Simulation summary

hexagonal CuRhO₂ (No. 194), at 300 kelvin by r²SCAN → 50% thermal conductivity accumulation frequency at 100 nm grain size 158 cm⁻¹, 90% thermal conductivity accumulation frequency at 100 nm grain size 258 cm⁻¹
tetragonal MgFeRhO₄ (No. 91), at 300 kelvin by r2SCAN+U → 50% thermal conductivity accumulation frequency at 100 nm grain size 91 cm⁻¹, 90% thermal conductivity accumulation frequency at 100 nm grain size 177 cm⁻¹
NiPtF6 (P-31c), at 600 K by r2SCAN+U → 50% thermal conductivity accumulation frequency at 100 nm grain size 66 cm⁻¹, 90% thermal conductivity accumulation frequency at 100 nm grain size 182 cm⁻¹
tetragonal CuGaSnSe₄ (No. 82), at 300 kelvin by r2SCAN+rVV10 → 50% thermal conductivity accumulation frequency at 100 nm grain size 43 cm⁻¹, 90% thermal conductivity accumulation frequency at 100 nm grain size 73 cm⁻¹
AgZnAsS3 (Cc), at 300 K by r²SCAN → 50% thermal conductivity accumulation frequency at 100 nm grain size 34 cm⁻¹, 90% thermal conductivity accumulation frequency at 100 nm grain size 129 cm⁻¹
orthorhombic Mg₃HgO₄ (No. 31), at 600 kelvin by r²SCAN → 50% thermal conductivity accumulation frequency at 100 nm grain size 171 cm⁻¹, 90% thermal conductivity accumulation frequency at 100 nm grain size 301 cm⁻¹
Sr2ZrO4 (Pbam), at 600 K by r²SCAN → 50% thermal conductivity accumulation frequency at 100 nm grain size 90 cm⁻¹, 90% thermal conductivity accumulation frequency at 100 nm grain size 277 cm⁻¹
rhombohedral Ni₂FeTaO₆ (No. 146), at 300 kelvin by r2SCAN+U → 50% thermal conductivity accumulation frequency at 100 nm grain size 83 cm⁻¹, 90% thermal conductivity accumulation frequency at 100 nm grain size 211 cm⁻¹
trigonal CoSbAsO₆ (No. 163), at 300 kelvin by r2SCAN+U → 50% thermal conductivity accumulation frequency at 100 nm grain size 107 cm⁻¹, 90% thermal conductivity accumulation frequency at 100 nm grain size 285 cm⁻¹
Mg2Cr3TiS8 (R-3m), at 600 K by r²SCAN → 50% thermal conductivity accumulation frequency at 100 nm grain size 74 cm⁻¹, 90% thermal conductivity accumulation frequency at 100 nm grain size 192 cm⁻¹
rhombohedral gadolinium oxyfluoride (GdOF) (No. 166), at 600 kelvin by r²SCAN → 50% thermal conductivity accumulation frequency at 100 nm grain size 85 cm⁻¹, 90% thermal conductivity accumulation frequency at 100 nm grain size 250 cm⁻¹
orthorhombic K₂CuP (No. 63), at 300 kelvin by r2SCAN+rVV10 → 50% thermal conductivity accumulation frequency at 100 nm grain size 55 cm⁻¹, 90% thermal conductivity accumulation frequency at 100 nm grain size 128 cm⁻¹